Simulation summary

Crystal & Symmetry & Method & Static birefringence Δn (IPA) & n(0) (IPA) \\
\hline
rhombohedral RbGeI3 & R3c & r²SCAN+rVV10 with independent particles and HSE06's gap, at long wavelengths & 0.045 & 2.58 \\